{"compound": "orthorhombic Ag2Pd2Sr7", "space_group": "Imm2", "method": "r²SCAN", "elastic stiffness constant C44 [GPa]": 7.5, "elastic stiffness constant C55 [GPa]": 15.7, "elastic stiffness constant C66 [GPa]": 17.2}
{"compound": "C36H34O2", "space_group": "P-1", "method": "r²SCAN+rVV10", "elastic stiffness constant C45 [GPa]": 0.1, "elastic stiffness constant C46 [GPa]": -2.5, "elastic stiffness constant C56 [GPa]": 4.2}
{"compound": "monoclinic KNpO11N3", "space_group": "C2/c", "method": "r²SCAN", "elastic stiffness constant C11 [GPa]": 30.0, "elastic stiffness constant C12 [GPa]": 9.6, "elastic stiffness constant C13 [GPa]": 10.1, "elastic stiffness constant C22 [GPa]": 15.6, "elastic stiffness constant C23 [GPa]": 14.2, "elastic stiffness constant C33 [GPa]": 26.5}
{"compound": "orthorhombic Al5Pt3Sr", "space_group": "Cmcm", "method": "r²SCAN", "elastic stiffness constant C44 [GPa]": 28.8, "elastic stiffness constant C55 [GPa]": 45.1, "elastic stiffness constant C66 [GPa]": 54.6}
{"compound": "monoclinic LaTaO4", "space_group": "P21/c", "method": "r²SCAN", "elastic stiffness constant C44 [GPa]": 109, "elastic stiffness constant C55 [GPa]": 48.9, "elastic stiffness constant C66 [GPa]": 30.6, "elastic stiffness constant C15 [GPa]": -0.8, "elastic stiffness constant C25 [GPa]": 7.4, "elastic stiffness constant C35 [GPa]": -20.3}
{"compound": "triclinic Hf2ON2", "space_group": "P1", "method": "r²SCAN", "elastic stiffness constant C45 [GPa]": 8.4, "elastic stiffness constant C46 [GPa]": -0.5, "elastic stiffness constant C56 [GPa]": -0.9}
{"compound": "monoclinic C8H4MnO4", "space_group": "P2/c", "method": "r²SCAN+rVV10", "elastic stiffness constant C44 [GPa]": 13.6, "elastic stiffness constant C55 [GPa]": 25.0, "elastic stiffness constant C66 [GPa]": 16.8, "elastic stiffness constant C15 [GPa]": 12.4, "elastic stiffness constant C25 [GPa]": 5.1, "elastic stiffness constant C35 [GPa]": 12.8}
{"compound": "V2MoMnB4", "space_group": "Pmm2", "method": "r²SCAN", "elastic stiffness constant C44 [GPa]": 210, "elastic stiffness constant C55 [GPa]": 211, "elastic stiffness constant C66 [GPa]": 262}